compound	space group	system	method	remark	result
Ge₂ZnO₂Cl₂	C2/m	-	r²SCAN+rVV10	-	mass density 4.299 g/cm³; average distance from each atom to its closest neighbor 2.121 Å; unit-cell parameter b 3.384 Å; unit cell dimension c 7.545 Å; β (conventional cell) 126.1 deg; avg. NN distance at the Ge site (3 neighbors) 2.041 Å
SnS₂O₆	P-3m1	-	r²SCAN+D3(BJ)	-	effective mass of electrons 1.56 m_0
Ta₃Co₃Al₂	R32	-	N12	-	atomic volume 14 Å^3/atom
SrCa₂Cu₉	R-3m	-3% (0001) biaxial strain	EV93	-	calculated electronic band gap 0.0 eV
ordered Si₀.₅Ge₀.₅	Pnnm	-	r²SCAN	-	mass density 3.921 g/cm³; average distance from each atom to its closest neighbor 2.374 Å; a 5.536 Å; unit-cell parameter b 7.847 Å; unit cell dimension c 3.927 Å; avg. NN distance at the Ge site (4 neighbors) 2.416 Å
indium telluride chloride (InTeCl)	C2/m	-	SCAN	doubtful: the cells may differ in a second way, such as a distortion that only some of them made, so their differences needn't come from the stated change	effective mass of electrons 0.47 m_0
FePd₇	I4/mmm	-	PET-OMat-S (machine-learned potential)	-	ΔEf -0.1 eV per atom
FeIr₄In₃	P4/mmm	-	GAM	doubtful: it relaxed to a cell whose proportions differ from the given one's by over 8%	atomic volume 16 Å^3/atom
MgMnCoPt	F-43m	on the lattice of MgMnRhPt	r²SCAN	-	D(E) averaged from about 0.2 eV below to about 0.2 eV above EF 0.797 states/eV per atom; average Fermi velocity 2.987 10⁵ m/s; near-EF spin polarization -58.76 %; polycrystalline shear modulus in the Voigt-Reuss-Hill approximation 49.51 GPa; VRH Young's modulus 125.8 GPa; single-crystal elastic constant C11 124.7 GPa
Pd₂Au₃AgIn₃	P-62m	-	MVS	-	calculated electronic band gap 0.0 eV
VAu5Ag2	I4/mmm	-	HSE06	-	magnetization M 0.3 μB per atom
TiW₂Mn	P4/nmm	+2.4% (001) biaxial strain	vdW-DF	-	D(E) averaged from about 0.2 eV below to about 0.2 eV above EF 0.603 states/eV per atom